Formula; Symmetry; System; Functional; Remark; Result
Sn2InAg; P4/mmm; -; AM05; without LO-TO splitting; top zone-centre optical mode 113 cm⁻¹
RuWHfC; P-6m2; -; r²SCAN; -; "density 14.32 g/cc; mean nearest-neighbor separation 2.315 angstrom; lattice parameter a 3.053 angstrom; c-axis length 13.66 angstrom; average distance from the Hf site to its 3 nearest neighbors 2.248 angstrom"
GaIrTiSc; P4mm; -; PBEsol; without LO-TO splitting; top zone-centre optical mode 288 cm⁻¹
K3ClBr2; P-3m1; -; LDA; without LO-TO splitting; top zone-centre optical mode 183 cm⁻¹
InAu5P; P4/mmm; -; HSE06; -; calculated energy gap 0.0 eV
Ga2In5P5As2; R3m; at 1 GPa; AM05; -; calculated minimum direct band gap 0.193 eV
Hf2Ge; I4/mcm; -2% biaxial strain in the (001) plane; HSE06; -; "density of states within about 0.2 eV of the Fermi energy 0.337 states/eV per atom; mean in-plane normal stress in the tension-positive convention -5.505 GPa"
GaLi2Rh; P4/mmm; -; HSE06; -; "density of states within about 0.2 eV of the Fermi energy 0.273 states/eV per atom; avg. Fermi velocity vF 7.233 10⁵ m/s"